DFT results

Within r²SCAN, NaCdF3 (space group R3c) is found to have a ΔEf of -2.66 eV atom⁻¹.
LaTiTa5Mo3 (space group P4/nmm) was studied in r²SCAN, where its ΔEf equals -0.08 eV atom⁻¹.
cotunnite-type CaH2 (space group Pnma) was studied in r2SCAN+rVV10, where its ΔEf equals -0.70 eV atom⁻¹. In experiments on it, the formation enthalpy is -181.5 kJ/mol, or -0.627 eV/atom (single crystal, 298 K).
Rh2SnGe (space group P2_1/c) was studied in r²SCAN, where its ΔEf equals -0.56 eV atom⁻¹.
Within r2SCAN+rVV10, PdPb2 (space group I4/mcm) is found to have a ΔEf of -0.23 eV atom⁻¹.
ThBrCl (space group P-3m1) was studied in r2SCAN+rVV10, where its ΔEf equals -1.86 eV atom⁻¹.
Within r2SCAN+rVV10, 2H-CdI2 is found to have a ΔEf of -0.71 eV atom⁻¹. Experimentally, it has a formation enthalpy of -48 kcal/mol (CdI2 type, 298 K).
BaAg (space group Pnma) was studied in r²SCAN, where its ΔEf equals -0.27 eV atom⁻¹.